An O atom (bonded to 2 In and 1 Ga; 3.39 Å from the defect) at an O vacancy (charge +2; the missing O was bonded to 2 In and 1 Zn; nearest metals In at 2.2 Å, Zn at 2.5 Å, Ga at 2.9 Å, In at 3.4 Å and Zn at 3.5 Å) in amorphous InGaZnO4 (cooled at 3 K/ps) was studied in LAK on r²SCAN geometries (remark: such values missed their lab check; a learned potential made the glass; the sign means little, as η is near 1), where its ¹⁷O quadrupolar coupling constant C_Q equals -3.68 MHz.
The ligand transfer O* + SF4 → O-SF3* + F*, which hands F to a top Mo atom (originally bonded to 6 O) on α-MoO3 (010), clean surface (surface unit cell of 1.29 nm²) was studied in r²SCAN+rVV10 (remark: the slab may be too thin), where its atomic charge of the reacting Mo atom at the transition state from Bader analysis equals 2.84 e, its atomic charge of the reacting O atom at the transition state from Bader analysis equals -0.83 e, its atomic charge of the reacting S atom at the transition state from Bader analysis equals 2.69 e and its atomic charge of the reacting F atom at the transition state from Bader analysis equals -0.67 e.
Ru on Hf's site in monoclinic HfO2 in P21/c (net spin 2 μB at charge +2 and 3 μB at charge +1) was studied in HSE06 (remark: a lower electronic state was found; the host also self-traps holes; from an extrapolated curve; such barriers missed their lab check, and real ones can be far lower), where its E_b (Marcus), hole capture, q = +1 equals 0.14 eV.
a Si vacancy with added 2 H near the interface of Si3N4 on Si(001) (z = 3.8 Å into Si, with z = 0 at interface 1) was studied in HSE06 (remark: one site in one model; the defect moves or rebonds away from this site; includes a wider rearrangement of the stack; not checked against measurements), where its passivation energy E_pass vs. molecular H2 (E_F = E_v + E_g/2 of Si, exothermic if negative) equals -1.04 eV.
Si substituting for Al at the metastable form of the coincidence interface of IrAl(110) with O-terminated α-quartz SiO2(0001) (solute coverage 1 atom per 1.27 nm², 10:6 coincidence cell, 0° rotation, SiO2 strained 1.4% and -0.6%) was studied in r2SCAN (remark: not checked against measurements; an idealized interface, with no sites tried inside the SiO2; the partner has distorted; the clean interface may be only metastable; the host has moments that may be an artifact), where its min E_seg vs. substitutional solute in bulk IrAl (E_seg < 0: segregation favored) equals -1.43 eV.
monoclinic ZrO2, space group P21/c, doped with calcium (3.12% of cation sites) and containing 1.56% compensating oxygen vacancies (+3% biaxial strain relative to the polar phase's (001) plane, lowest-energy orientation for this phase, one Zr31CaO63 SQS cell) was studied in r2SCAN (remark: not checked against measurements), where its smallest pseudocubic lattice constant equals 5.137 Å, its intermediate pseudocubic lattice constant equals 5.228 Å and its pseudocubic long-axis length equals 5.447 Å.
Within LC-ωPBE-D3(BJ)/SMD//B3LYP-D4, the aqueous oxidation of the Si-Si bond of Si(OH)-Si under the dimer of a nine-atom cage cut from Si(100) and capped with H (a cluster model of silicon) by peracetic acid (concerted oxidation pathway, an alternative to the lowest one located, 3 additional explicit waters, etchant concentration 1 mol/L) (remark: this method missed its lab check) is found to have a largest free energy barrier at 25 °C measured from the reactants or any preceding minimum of 97.0 kJ/mol.
brookite-type TiO2 with 1 Zn on the Ti sublattice and 1 vacancy on the O sublattice per 8 formula units (lowest-energy configuration found, zero stress, space group P1) was studied in r²SCAN+rVV10 (remark: not checked against measurements; the brookite cell's phonons weren't tested), where its shortest cell length equals 5.170 Å, its median cell edge length equals 5.447 Å, its largest unit cell length equals 9.233 Å, its V_cell/Z equals 32.48 Å³ and its maximum atomic displacement from ideal positions equals 0.47 Å.
Within RPBE//rev-vdW-DF2, the reaction Si(CH3)2(N(C(CH3)(NCH3))(CH3))* → Me-amd* + Si(CH3)2* on Ru(0001) (Me-amd: N,N'-dimethylacetamidinate) is found to have a forward activation barrier from the adsorbed reactant of 0.19 eV.
Within r²SCAN + T-matrix and Boltzmann transport, the F_{i} defect in 4H-SiC (4H phase at 300 K, 1 × 10^20 cm^-3 of defects with charge -1, in the relaxation time approximation, ignoring scattering by free carriers) (remark: this method missed its lab check on dopants that give free carriers; the defect's scattering is probably a little low) is found to have a frequency at which the cumulative κ_L reaches 50% of its total of 4.0 THz and a mean free path below which phonons carry 50% of the heat of 930 nm.
the wet-etch step in which aqueous F⁻ breaks the Si-C bond of the SiC or SiCO model cluster Si(CH2SiH3)2F-CH2SiH3 (3 additional explicit water molecules, 1 M etchant, associative mechanism) was studied in ωB97M-V/SMD//B3LYP-D4 (remark: this method missed its lab check), where its ΔG_RC relative to isolated reactants (T = 25 °C) equals 33.4 kJ/mol, its G_rel of the 1st TS (forming Si–F bond, 25 °C, zero at separated reactants) equals 36.6 kJ/mol, its ΔG_IM relative to the sum of the isolated reactants (adduct intermediate, T = 25 °C) equals 34.2 kJ/mol, its ΔG(TS2) vs. separated reactants (Si–C scission, 2 H transfers, 25 °C) equals 157.8 kJ/mol and its product-complex free energy at 25 °C, referenced to the free reactants equals -54.3 kJ/mol.
Dissolved Ru in TiN in Fm-3m (rich limits set by the pure elements or spontaneous vacancies, ignoring other compounds) was studied in PBEsol on r²SCAN geometries (remark: the same calculation in r2SCAN missed its lab check), where its equilibrium activation energy Q for diffusion via Ti vacancies in the Ti-rich limit, measured from its lowest-energy site equals 5.96 eV, its equilibrium E_a for N-vacancy-assisted diffusion from the ground-state site, Ti-rich equals 4.32 eV, its equilibrium E_a for Ti-vacancy-assisted diffusion from the ground-state site, N-rich equals 3.42 eV and its equilibrium activation energy Q for diffusion via N vacancies in the N-rich limit, measured from its lowest-energy site equals 11.93 eV.
AlH2(N(CH3)2)* → AlH2* + N(CH3)2* on Al/Rh-terminated RhAl(110) was studied in RPBE//rev-vdW-DF2, where its forward activation barrier from the adsorbed reactant equals 1.37 eV and its E_a,app (from the gas-phase reactant) equals -1.16 eV.
Within r2SCAN, W on Ta's site in ferroelectric LiTaO3 in R3c (remark: the spin is unsure) is found to have a m_loc(W), q = -2, PAW-sphere projection of 2.00 μB.
The reaction Cu* + 2 Cl* + 2 H2(g) → Cu vacancy + CuH2(g) + 2 HCl(g) at a top Cu atom (originally bonded to 4 Cl) on (001)-oriented CuCl2 surface (surface unit cell of 1.67 nm²) was studied in r²SCAN+rVV10 (remark: this method missed its lab check on which materials etch; a lower magnetic state may exist), where its overall reaction energy per atom removed equals 6.10 eV.
an isolated pair of neutral B and Lu atoms (lowest electronic state found, relative to the separate atoms) was studied in scalar-relativistic LDA (remark: not checked against measurements), where its interatomic potential energy U(r) at r = 1.6 Å equals 0.610 eV, its interatomic potential energy U(r) at r = 1.8 Å equals -1.583 eV and its interatomic potential energy U(r) at r = 2 Å equals -2.714 eV.
Within r²SCAN+rVV10, Fe adatom on suspended single-layer 1H-MoS2 with a single Nb_Mo substitution (at its adsorption site) (remark: this method missed its lab check) is found to have an out-of-plane distance from the centre plane of the sheet of 2.65 Å.
Within LDA, perovskite-type SrTiO3 in which hafnium replaces 7 of the titanium atoms in 8 formula units (one quasi-random realization, no residual stress) (remark: not checked against measurements) is found to have an energy with respect to 0.125 SrTiO3 + 0.875 SrHfO3 in their perovskite phases of 40.4 meV per formula unit.
Within ωB97M-V/C-PCM//B3LYP-D4, the aqueous cleavage of the Si-O bond of SiF3-OSiH3 (a cluster model of SiO2) by HF with H3PO4 (3 further explicit waters, etchant at 1 mol/L, its parts already together, associative path) (remark: this method missed its lab check; in ωB97M-V/SMD it lies below a neighboring minimum, so is no barrier from that side) is found to have a G(TS3, 2 H transfers) − ΣG(isolated reactants) at 25 °C of 24.1 kJ/mol.
Within HSE06, Al on In's site in bixbyite In2O3 in Ia-3 (charge +1, spin 1/2, on the In site with 6 O at a mean 2.19 Å, about C2 symmetry, nucleus: O with 1 Al at 1.93 Å and 2 In at 2.33 to 2.34 Å, with the most spin, mean of 2 alike) is found to have a principal component of A(¹⁷O) with the smallest absolute value of 11.6 MHz, an oxygen-17 hyperfine interaction tensor eigenvalue with the middle absolute value of 13.0 MHz, a ¹⁷O principal hyperfine coupling constant (largest in magnitude) of -211 MHz and an A_iso^core(¹⁷O) of 65.0 MHz.
An O atom (of a hydroxyl; neighbours Ga at 1.91 Å (which has 4 O), Zn at 2.08 Å (5 O), In at 2.57 Å (6 O); H at 0.997 Å; 1.0 Å from the defect) at interstitial H (charge +1; as a hydroxyl; nearest metals Ga at 2.3 Å, Ga at 2.5 Å, Zn at 2.7 Å, Ga at 3.3 Å and In at 3.3 Å) in amorphous indium gallium zinc oxide with an atomic ratio of In:Ga:Zn = 2:1:2 was studied in r²SCAN ΔSCF (remark: a learned potential made the glass; includes a lasting rearrangement of the glass; without the cell's charged background, about 0.2 eV higher per unit of positive charge), where its ΔBE(O 1s) relative to the O mean in the defect-free film equals 1.59 eV.
Within r²SCAN on HSE06 geometries, the F_{i}-F_{i} associate in alpha-quartz SiO2 in P3_221, trigonal (charge -1, spin 1/2, about C1 symmetry, nucleus: Si with 4 O at 1.60 to 1.63 Å, 3.44 Å from the atom with the most spin) (remark: this charge is never the stable one; HSE06, which gave the structure, may spread the hole too far; the isotropic part lacks core polarization) is found to have an isotropic ²⁹Si hyperfine parameter A_iso of 16.3 MHz and an anisotropic ²⁹Si hyperfine constant b (A∥ = a + 2b) of -0.70 MHz.
the aqueous complexation of [Zn(H2O)6]²⁺ by C2H7NO yielding [Zn(C2H7NO)(H2O)4]²⁺ + 2 H2O (ligand, in any protonation state: ethanolamine) was studied in PBE0-D3(BJ)/SMD//B3LYP-D4 with 12 explicit outer waters (remark: the same calculation in ωB97M-V/SMD missed its lab check; the method's mean absolute error on like measurements is 2.2 log units), where its log K for binding at 25 °C equals 5.5.
a two-atom system of uncharged S and Cu in free space (lowest electronic state found, unrestricted calculation) was studied in scalar-relativistic r²SCAN, where its ⟨S^2⟩ at 0.5 Å separation equals 0.76, its ⟨S^2⟩ at 0.6 Å separation equals 0.75, its ⟨S^2⟩ at 0.7 Å separation equals 0.76, its ⟨S^2⟩ at 0.8 Å separation equals 0.76, its ⟨S^2⟩ at 0.9 Å separation equals 0.76 and its ⟨S^2⟩ at 1 Å separation equals 0.76.
the water-solvated [Cu(C5H7O2)(H2O)] complex (distorted T-shaped, singlet, ligand bound by 2 carbonyl O; ligand, in any protonation state: acetylacetonate) was studied in ωB97M-V/SMD//B3LYP-D4 with no outer waters, where its highest occupied molecular orbital (HOMO) energy equals -8.045 eV, its LUMO energy (may be a diffuse state) equals 0.625 eV, its solvation free energy (continuum model) equals -63.6 kJ/mol and its dipole moment equals 4.13 D.
Within RPBE//rev-vdW-DF2, the reaction 11/4 IrSi(s) + IrF6(g) → 5/4 Ir3Si(s) + 3/2 SiF4(g) (remark: this method missed its lab check, putting depositions too far uphill) is found to have an E_elec(products) − E_elec(reactants) of -11.08 eV, a reaction free energy at 200 °C with each gas at 1 bar of -11.34 eV, a reaction free energy at 300 °C with each gas at 1 bar of -11.39 eV and a reaction free energy at 400 °C with each gas at 1 bar of -11.45 eV.
LiRhIn2 in Fm-3m, cubic was studied in r²SCAN + spin-orbit coupling (remark: not checked against measurements), where its S_F, summed over both spins equals 31.9 Å⁻², its average carrier speed at the Fermi level equals 9.72 ×10⁵ m/s and its DOS at E_F equals 0.352 states/(eV atom).
Within LAK on r²SCAN geometries, an O atom (bonded to 2 In and 1 Ga; 2.96 Å from the defect) at an O vacancy holding two H (charge +2; as one H on metal and a hydroxyl; the missing O was bonded to 3 In and 1 Zn; nearest metals In at 2.1 Å, In at 2.1 Å, In at 2.6 Å, Zn at 2.7 Å and In at 3.6 Å) in amorphous indium gallium zinc oxide with an atomic ratio of In:Ga:Zn = 5:1:3 (remark: such values missed their lab check; a learned potential made the glass; includes a lasting rearrangement of the glass) is found to have a ¹⁷O quadrupolar coupling constant C_Q of 3.99 MHz.
A C atom (bonded to O and Co, and to Si and Ti of the surface) of intact adsorbed CoCp(CO)2 on clean C54 TiSi2(001) surface (0.64 nm⁻² coverage) was studied in r²SCAN+rVV10 (remark: the thin slab distorts; the surface is metastable, as it has a lower form; at best metastable, as a reacted form is lower; a bond of the surface opens), where its length of the C–O bond equals 1.25 Å, its length of the C–Co bond equals 1.81 Å, its adsorbate–surface C–Si bond length equals 2.17 Å, its adsorbate–surface C–Ti bond length equals 2.18 Å and its perpendicular height above the outermost heavy atom of the adsorbate-free substrate equals 1.6 Å.
dissociative ionization of gaseous FeI2(CO) into FeI(CO) + I⁺ + 2 e⁻ by electron impact was studied in PBE0-D3(BJ)//ωB97X-D3(BJ) (remark: not checked against measurements; includes a large, rough spin-orbit shift), where its reaction threshold energy from thermochemistry at 0 K equals 12.58 eV.
Within RPBE, Mn at the coincidence interface of Mo(110) with O-terminated α-quartz SiO2(0001) (one solute atom per 1.19 nm², matched at 17:6 surface cells, rotated by 4.7°, SiO2 strained by -0.9% and -4.3%) (remark: the same calculation in r2SCAN missed its lab check; an idealized interface, with no sites tried inside the SiO2; the partner has distorted; the conductor would break within itself first; the fracture surfaces are metastable; the bare oxygen-rich face may have a lower form) is found to have an effect of solute on work of separation, per solute atom, Rice-Wang (positive = cohesion-enhancing, negative = embrittling), Mo-side fracture surface carrying the solute of 0.07 eV.
Within r²SCAN+rVV10 on rev-vdW-DF2 geometries, an ordered monolayer of the thiol C6H5F9S (R-SH → RS* + ½ H2, R = 1H,1H,2H,2H-perfluorohexyl) on clean Ag(111) (molecular coverage 2.78 nm⁻², 1 per periodic cell) (remark: this kind of calculation missed its lab check; without the metal adatoms that real thiolates bind; such changes were mostly too negative) is found to have a work function shift relative to the uncoated surface of 0.41 eV.